DFT results

Task: estimate the PBEsol + non-self-consistent spin-orbit coupling on rescaled r²SCAN geometries result for a suspended 0.61 nm diameter [110]-oriented nanowire of NbAs (space group No. 109) (8-atom Nb4As4 repeat unit, axial transport at 300 K) (remark: not checked against measurements; partly reconstructed from the ideal cut).
Answer: ballistic conductance at E − E_F = -0.2 eV 3.06 G₀, ballistic conductance at E − E_F = -0.1 eV 3.00 G₀, ballistic conductance at E − E_F = +0.1 eV 3.00 G₀ and ballistic conductance at E − E_F = +0.2 eV 3.00 G₀

Q: What does r²SCAN+rVV10 give for dimethylbis(methylcyclopentadienyl)hafnium adsorbed on a full inhibitor layer of acetic acid (bound by AcOH + OH* → C2H3O2* + H2O; 6.7 per nm²) on amorphous HfO2 with 6.7 OH per 100 Å² of surface (A = 1.19 nm² per cell) (remark: one patch of a glass that a learned potential made)?
A: The nearest-neighbor distance from the molecule's H to inhibitor C is 2.64 Å, the z(Hf, precursor) − z(top heavy atom, undisturbed layer) is 2.0 Å and the Bader net charge of the adsorbate is 0.02 e.

Task: estimate the rev-vdW-DF2//r²SCAN+rVV10 result for hexafluoroacetylacetone (enol) adsorbed on α-cristobalite SiO2(101) with 4.9 single silanols per nm² (coverage 0.61 per nm², intact) (remark: the same calculation in r2SCAN+rVV10 missed its lab check).
Answer: E_ads (negative for stable adsorption) -0.58 eV

Task: estimate the r²SCAN result for an O atom (bonded to 3 Ga; 2.65 Å from the defect) at interstitial H (charge -1; as H on metal; nearest metals Ga at 1.5 Å, Ga at 2.2 Å, Ga at 2.8 Å, Ga at 3.1 Å and Ga at 3.7 Å) in amorphous In-Ga oxide (In:Ga = 1:2) (remark: such values missed their lab check; a learned potential made the glass; usually not the lowest form at this charge; includes a lasting rearrangement of the glass).
Answer: ¹⁷O C_Q 5.11 MHz and EFG tensor asymmetry 0.14

Task: estimate the LAK + Boltzmann transport with a constant mean free path result for La4Si4I3 (space group C2/m) (r2SCAN structure, axes b < c < a) (remark: the same calculation in r2SCAN missed its lab check; without dispersion, so weakly bound layers or chains may lie too far apart; may not be converged; so anisotropic that a polycrystal's value can lie far from the mean; numerically unsure, as it hardly conducts in one direction).
Answer: ordinary Hall coefficient R_0 in the weak-field limit at 295 K, averaged over directions (negative for electron-like carriers) 2.87 ×10⁻¹⁰ m³/C

Q: What does PBE0-D3(BJ)/SMD//B3LYP-D4 with no outer waters and a literature proton hydration energy give for the aqueous acid–base equilibrium C7H7N2⁺ ⇌ H⁺ + C7H6N2 (ligand, in any protonation state: benzimidazole) (remark: the same calculation in ωB97M-V/SMD missed its lab check; the method's mean absolute error on like measurements is 3.8 log units)?
A: The dissociation constant (pKa, 25 °C) is 5.4.

Q: What does r²SCAN-D4/SMD//B3LYP-D4 give for the aqueous cleavage of the Si-O bond of SiF3-OSiH3 (a cluster model of SiO2) by water (3 further explicit waters, in pure water, associative path) (remark: this method missed its lab check; in ωB97M-V/SMD it lies below a neighboring minimum, so is no barrier from that side)?
A: The free energy of the hydrogen-transfer transition state TS2 with respect to the isolated reactants at 25 °C is -1.3 kJ mol⁻¹.

Q: What does optB88-vdW//PBE0-D3(BJ) give for the gas-phase reaction Rh(cod)Cp → Rh(cyclo[CH2CH2CHCHCH2CHCHCH])Cp + H (cod: 1,5-cyclooctadiene) (remark: not checked against measurements)?
A: The reaction enthalpy Δ_rH at T = 298 K is 355.4 kJ mol⁻¹.

Task: estimate the LAK on r²SCAN geometries result for an O atom (bonded to 2 In and 1 Ga; 3.75 Å from the defect) at interstitial H (charge -1; as H on metal; nearest metals Zn at 1.6 Å, Zn at 1.7 Å, Zn at 3.0 Å, Ga at 3.1 Å and Zn at 3.2 Å) in amorphous InGaZnO4 (remark: such values missed their lab check; a learned potential made the glass; usually not the lowest form at this charge).
Answer: ¹⁷O C_Q 3.62 MHz

Task: estimate the RPBE//rev-vdW-DF2 result for Al(CH3)* + H* -> Al* + CH4* on NiAl(110) (Al/Ni termination) (remark: this method puts whole depositions too far uphill).
Answer: surface reaction energy ΔE, each adsorbate in its own cell 0.60 eV

Task: estimate the ωB97X-V result for the transition state of the gas-phase reaction MoOCl4 + Si(OH)2(OSiH3)2 → Mo(OSi(OH)(OSiH3)2)(OH)Cl4 (singlet path; second reactant: a molecular model of a geminal silanol; surface modeled: silica).
Answer: r(H–O) for the bond being broken 1.35 Å, bond order (Mayer) of the H–O bond undergoing cleavage 0.27, r_Mo–O (forming bond) 2.06 Å, Mayer bond order of the incipient Mo···O bond 0.63, r_H–O (forming bond) 1.12 Å and Mayer bond order of the incipient H···O bond 0.61

Q: What does detailed balance with unit sticking on optB88-vdW//rev-vdW-DF2 give for SiHF3 adsorbed on Ir(111) (remark: the same calculation in rev-vdW-DF2 missed its lab check on binding energies)?
A: The log10(k_d/s⁻¹) for desorption at 200 °C is 12.5, the log10(k_d/s⁻¹) for desorption at 300 °C is 12.8 and the log10(k_d/s⁻¹) for desorption at 400 °C is 13.0.

Task: estimate the ωB97M-V//ωB97X-D3(BJ) result for the gas-phase reaction Al(CH3CH(CH3)O)(CH3)2 + SiF(OH)(OSiH3)2 → Al(OSiF(OSiH3)2)(CH3CH(CH3)O)(CH3) + CH4 (second reactant: a molecular model of a silanol beside a fluoride; surface modeled: silica) (remark: not checked against measurements).
Answer: ΔH‡(298 K) relative to separated reactants on the singlet surface -40.6 kJ mol⁻¹

Q: What does rev-vdW-DF2 give for the elementary step *PO → *O + *P on Mo(321)?
A: The breaking O-P bond distance at the TS is 1.88 Å, the ν‡ (magnitude of the imaginary frequency, fixed slab) is 197 cm⁻¹, the net adsorbate charge at the transition state from Bader analysis is -1.29 e and the zero-point vibrational energy correction to the forward reaction barrier is -0.02 eV.

Task: estimate the scalar-relativistic MP2 result for an isolated Nb⁰–W⁰ atom pair (lowest-energy electronic solution found, classical scattering integral over the repulsive part of the pair potential, energy as E_CM) (remark: not checked against measurements; far from CCSD(T), as second order isn't enough).
Answer: transport cross section at 100 eV 4.60 Å², transport cross section at 300 eV 3.17 Å², transport cross section at 1000 eV 1.89 Å² and transport cross section at 3000 eV 1.06 Å²

Task: estimate the r²SCAN ΔSCF on HSE06 geometries result for an O atom (bonded to 2 Al at 1.70 to 1.73 Å with an angle of 133°; 1.5 Å from the defect's centre; 4.9 Å into the amorphous Al2O3 from the interface at the Ga face (0001) of Al0.25Ga0.75N) at an O vacancy (charge +1; spin moment 1 μB; 4.8 Å into the amorphous Al2O3 from the interface at the Ga face (0001) of Al0.25Ga0.75N) in a stack of Al2O3 on Al0.25Ga0.75N(0001) (remark: atoms' shifts narrowly missed their lab check; one small model of the interface; the glass has partly ordered; the mean of any spin-split line; atoms move off their sites).
Answer: E_B − ⟨E_B⟩ for O 1s (average taken inside the amorphous Al2O3 without the defect) -0.64 eV

Q: What does LC-ωPBE-D3(BJ)/SMD//B3LYP-D4 with no outer waters give for the aqueous conversion of [TeCl3(OH)(H2O)] (distorted square pyramidal, singlet) to [TeCl3(OH)(H2O)2] (octahedral, singlet) (H₂O(l) used to balance the equation) (remark: not checked against measurements)?
A: The Gibbs energy change under standard-state conditions at 25 °C is 14.4 kJ mol⁻¹.

Task: estimate the RPBE ΔSCF on r²SCAN+rVV10 geometries result for a C atom (in CH3Cl2Si; bonded to 3 H and Si) of reacted SiMeCl3 (split into CH3Cl2Si (on Ru) and Cl (on Ru)) on pristine Ru(0001) (areal coverage of 0.99 per square nanometer) (remark: not checked against measurements; other products may be lower).
Answer: core-level C 1s binding-energy shift (relative to C bonded to 3 H and Si in gaseous SiMeCl3, after adding the adsorbate-free surface's work function) -1.93 eV

Task: estimate the RPBE on rescaled r²SCAN geometries result for cleavage fracture on (101) planes in In (space group No. 139) (body-centred tetragonal structure, cut between atomic planes 2.72 Å apart) (remark: not checked against measurements; in r2SCAN the structure is unstable, or nearly so, even before it's strained).
Answer: relaxed work of separation W_sep in the 1×1 surface cell (both surfaces combined) 0.434 J/m2, unrelaxed work of separation (both surfaces combined) 0.434 J/m2 and critical stress σ_c for rigid cleavage, estimated at the r²SCAN peak-stress opening 3.33 GPa

Task: estimate the HSE result for a Si vacancy with added 2 H near the interface of SiO2 on Si(001) (model 3) (at a depth of 3.4 Å in the Si from interface 1) (remark: one site in one model).
Answer: net spin moment, q = 0 0.00 μ_B

Q: What does LAK on r²SCAN geometries give for an O atom (bonded to 4 In; 3.90 Å from the defect) at interstitial H (charge +1; as a hydroxyl; nearest metals Zn at 2.3 Å, In at 2.6 Å, In at 2.7 Å, In at 2.8 Å and In at 2.8 Å) in amorphous In-Zn mixed oxide with a molar In-to-Zn ratio of 2:1 (remark: such values missed their lab check; a learned potential made the glass)?
A: The ¹⁷O C_Q is -2.88 MHz.

Task: estimate the ωB97M-V//ωB97X-D3(BJ) result for the gas-phase dissociative electron attachment e⁻ + Hf(NH2)2(NMe2)2 → Hf(NH2)2(NMe2) + NMe2⁻ (remark: not checked against measurements).
Answer: thermodynamic threshold (T = 0 K) 3.62 eV

Q: What does r²SCAN give for the vacancy-type Frank partial dislocation in BAs (space group No. 216) (Burgers vector 1/3⟨111⟩, line along ⟨110⟩, fault plane (111), core structure: 5/7 ring, with every atom fourfold, dipole array with cores 14 Å apart) (remark: not checked against measurements; the cell has little or no gap, so it may not be converged)?
A: The length of the most compressed B-As bond, As core is 1.96 Å, the max. B-As bond length, As core is 2.40 Å, the length of the shortest arsenic-arsenic bond at the As core is 2.37 Å and the maximum As–As bond length at the As core is 2.56 Å.

Q: What does r²SCAN give for Ta at the Ru(0001)/TiN(111) coincidence interface with Ti-terminated TiN (area per solute 1.01 nm², supercell with 16:13 surface cells, rotation angle 13.9°, in-plane strains in TiN of 0.3% and 0.3%) (remark: not checked against measurements; an idealized interface, with no sites tried inside the TiN; the conductor would break within itself first)?
A: The E_seg,FS (solute, bulk Ru substitutional site to TiN fracture surface, negative if bound) is 2.81 eV.

Task: estimate the ωB97M-V without VV10//ωB97X-D3(BJ) result for gaseous TeHCl (name: chlorohydridotellurium).
Answer: permanent electric dipole moment 1.82 D

Task: estimate the PBE0-D3(BJ)//ωB97X-D3(BJ) result for the gas-phase electron–IrOI2 collision process yielding the IrI2⁺ fragment ion, a neutral O atom and 2 free electrons (remark: not checked against measurements; a ground state's spin is unsure).
Answer: thermodynamic threshold (T = 0 K) 13.30 eV

Task: estimate the r²SCAN with HSE06 band edges result for the Cl interstitial in zinc-blende CdS (space group No. 216) (remark: a lower state may be missing; such peaks were too low in GaN).
Answer: E_em (radiative h⁺ capture, initial charge -1) 0.54 eV

Q: What does r²SCAN give for Rb2Hg7 (space group P-3m1) (r2SCAN structure)?
A: The mean Fermi velocity v_F is 7.15 ×10⁵ m/s.

Task: estimate the r²SCAN+rVV10 result for the reaction CuI(PMe3)* → CuI(PMe3)(g) at the added Cu atom (originally bonded to 3 Cu) on Cu(111) carrying one adatom (surface area of 1.37 nm² per cell) (remark: not checked against measurements).
Answer: etch product desorption energy 2.56 eV

Task: estimate the rev-vdW-DF2 on r²SCAN+rVV10 geometries result for the reaction Hf-O + H2O → Hf-OH + H-O of one molecule with one Hf-O bond in amorphous HfSiO4 (at one 2.07 Å bond picked as typical, with the attacked Hf bonded to 6 O, and the leaving O to 3 Hf at angles of 98° and 138° to the bond) (remark: barely checked against measurements; a learned potential made the glass; other bonds change too; probably about 0.2 eV too low, to judge by coupled cluster on molecules; the search is unsure in glasses with a metal; the attacked bond doesn't fully break).
Answer: transition-state energy relative to the gas-phase molecule and pristine glass 0.36 eV

Task: estimate the HSE06-D3(BJ)//r²SCAN+rVV10 result for the etch step CH3F(g) → CH3 (on 1 Si) + F (on 1 Si) (CH3F breaking its C-F bond) on bare 4H-SiC(11-20) (1.07 nm² cell) (remark: not checked against measurements).
Answer: pre-reaction adsorption energy, negative for a bound state -0.74 eV

Task: estimate the HSE06-D3(BJ)//r²SCAN+rVV10 result for bis(cyclopentadienyl)ruthenium adsorbed on monoclinic ZrO2(-111), hydroxylated (4.5 bridging OH per nm²) (A = 1.33 nm² per cell) (remark: not checked against measurements).
Answer: molecular adsorption energy (negative if bound) -1.07 eV